| Compound | Symmetry | Case | Functional | Remark | Result |
|---|---|---|---|---|---|
| sublimation Er2(C2H12B2N)6(s) → Er2(C2H12B2N)6(g) (C2H12B2N has SMILES [BH3-][N+]([BH3-])(C)C) | - | molecular crystal, space group Pna21, 4 formula units per primitive cell, an ordered model of a disordered crystal | rev-vdW-DF2 | this method missed its lab check on differences between like compounds; this functional's sublimation energies depend on the pseudopotentials | E_sub (no ZPE or thermal corrections) 210.6 kJ/mol; sublimation enthalpy at 298 K, estimated as the static lattice energy magnitude minus 2RT 205.7 kJ/mol; E(unrelaxed isolated molecule) − E(crystal per molecule) 217.1 kJ/mol; negative of the intramolecular strain energy in the crystal -6.5 kJ/mol |
| second transition state for Sn–O bond cleavage in Sn(OH)2F-OSn(OH)3 (SnO2 cluster model) by HCl in aqueous solution | - | 3 further explicit waters, etchant at 1 mol/L, its parts already together, a path on which the metal first binds the new group; at this point: Sn-O breaks | B3LYP-D4/C-PCM | - | Sn(central)–O(leaving) bond length 3.166 Å; imaginary frequency magnitude 73 1/cm |
| atomic N adsorbed on bare α-Al2O3(1-102) | - | coverage 0.82 per nm² | r2SCAN+rVV10 | - | net atoms-in-molecules (Bader) charge on the adsorbate -0.53 e; adsorption-induced vacuum level shift 0.41 eV; magnitude of the net Hirshfeld spin moment on the adsorbate 0.79 μ_B |
| aluminum (110) (clean starting surface, added oxygen coverage 4.4 nm⁻²) | - | recoil ejection of O from the surface, kick along the outward normal to the O atom, which has 2 O-Al bonds to the surface and is outermost, 0.90 nm² cell at 0 K, one trajectory after a recoil of 10.63 eV | r2SCAN molecular dynamics | - | upward displacement of the O atom at 4.87 fs 0.54 Å; upward displacement of the O atom at 10.43 fs 1.07 Å; upward displacement of the O atom at 16.18 fs 1.51 Å; upward displacement of the O atom at 25.02 fs 2.03 Å; upward displacement of the O atom at 35.67 fs 2.56 Å; upward displacement of the O atom at 48.05 fs 3.07 Å |
| a-InGaZnO (In:Ga:Zn = 1:3:6) | - | Zn atom (neighbours O at 1.93, 2.01 and 2.09 Å; H at 1.63 Å; nearest metal In at 3.14 Å; 1.63 Å from the defect) at an O vacancy holding one H (charge -1; as H on metal; the missing O was bonded to 4 Zn; nearest metals Zn at 1.6 Å, Zn at 1.8 Å, Zn at 1.8 Å, Zn at 2.3 Å and Zn at 3.1 Å) | r2SCAN ΔSCF | not checked against measurements; a learned potential made the glass; metals trap two of the electrons, and in HSE06 such forms are almost never as stable as charge +1; without the cell's charged background, about 0.2 eV higher per unit of positive charge | Zn 2p core-level binding energy shift relative to the Zn average in the defect-free film -0.05 eV |
| YAl3N4 | Cm | vanadium (V, which isn't a vacancy) on Al's site, an ordered alloy, on the 2a site with 4 N neighbours at a mean 1.95 Å | DD-RSH-CAM | - | shortest V–N separation, defect charge +2 1.73 Å; V dopant offset from the lattice site at q = +2 0.05 Å; shortest V–N separation, defect charge +1 1.81 Å; V dopant offset from the lattice site at q = +1 0.05 Å; shortest V–N separation, defect charge 0 1.94 Å; V dopant offset from the lattice site at q = 0 0.09 Å |
| Hf diffusion in bulk Cu | - | - | GGA-PBEsol | the same calculation in r2SCAN missed its lab check | substitutional hafnium energy relative to the most stable hafnium state there 0.00 eV; ΔE(Hf_Cu–V_Cu) vs. the lowest-energy Hf configuration there 1.04 eV |
| transition state for the gas-phase ligand-exchange reaction GaF3 + SiH2I2 → GaF2I + SiH2FI | - | singlet path | ωB97X-D3(BJ) | - | imaginary frequency magnitude 137 1/cm; Hirshfeld charge of the first reactant fragment -0.16 e |